Computed values

At the DFT-r2SCAN level, Ag2(O2)F3 in P-1 shows an Ag-site Vzz of -6.68 ×10²¹ V/m², a silver electric field gradient (EFG) asymmetry parameter of 0.51, an O-site Vzz of 15.4 ×10²¹ V/m², an oxygen electric field gradient (EFG) asymmetry parameter of 0.11, an absolute value of the nuclear quadrupole coupling constant of oxygen of 9.52 MHz and a max. NQR freq. (O) of 2.85 MHz.
At the DFT-r2SCAN level, Sc5As2Te2 in Cmce shows a per-atom electron population of the occupied Te(5s) states of 1.7, an occupied Te 5s band center relative to the Fermi level of -12.72 eV, a per-atom electron population of the occupied Te(5p) states of 4.6 and an occupied Te 5p band center relative to the Fermi level of -4.40 eV.
At the DFT-r2SCAN level, BaRh2In2 in I4/mmm shows a real part of the dielectric function at 633 nm of -5.9 and an imaginary part of the dielectric constant at a wavelength of 633 nm of 14.
According to DFT-r2SCAN, YSF in R-3m has an energy separation between the two highest valence bands of 0.00 eV.
According to DFT-r2SCAN, RbCd(CO3)F in P-6m2 has an electron effective mass of 0.44 m₀.
According to DFT-r2SCAN, Sr6Ag5Sn in Cmmm has a Fermi-level DOS projected onto Sr 4d orbitals (per eV per Sr atom) of 0.68, a Fermi-level DOS projected onto Ag 4d orbitals (per eV per Ag atom) of 0.026, a Fermi-level DOS projected onto Sn 5s orbitals (per eV per Sn atom) of 0.026 and a Fermi-level DOS projected onto Sn 5p orbitals (per eV per Sn atom) of 0.57.
According to DFT-r2SCAN, Y3Cr2N6 in C2/m has a max. atomic-sphere spin moment ms of 1.04 μ_B.
At the DFT-r2SCAN level, BaAuZn in P-6m2 (remark: metallic, and in good metals electrons carry most of the heat) shows a Pugh ratio (K/G) of 4.01, a longitudinal sound velocity vL of 2.71 km/s, a S-wave velocity VS of 1.17 km/s, a Debye velocity of 1.32 km/s, a Debye temperature of 130 K and a minimum lattice thermal conductivity of 0.31 W/m-K.